DFT results

We ran PBE on the Si_Pt (q = 0) defect in alpha-Pt2Si (silicon-rich, 24 atoms/cell) (remark: doubtful: it includes the strain energy of another functional's geometry) and found that its formation enthalpy is 1.17 eV.
When the Se_P defect (site 1 of 2) in ordered CdSnAs0.5P1.5 (C2) (dopant: Se, 16.7%) is calculated with r2SCAN, the unit cell dimension a is 13.34 angstrom, the b-axis length is 6.043 angstrom, the unit-cell edge length c is 6.040 angstrom, the ⟨dNN⟩ (dopant site, 4-fold coordination) is 2.740 angstrom and the volume change per atom is 3.634 %.
When ordered Ba0.5Sr0.5ZrO3 (Amm2) is calculated with AM05, the effective mass of electrons is 0.53 mₑ.
When ordered In1.5Ga0.5O3 (R32) is calculated with PBEsol, the unit cell dimension a is 5.392 angstrom, the unit-cell edge length c is 28.54 angstrom, the ρ_calc is 7.074 g/cm³, the avg. NN distance rNN is 2.053 angstrom and the average bond length from Ga to its 6 closest atoms is 2.030 angstrom.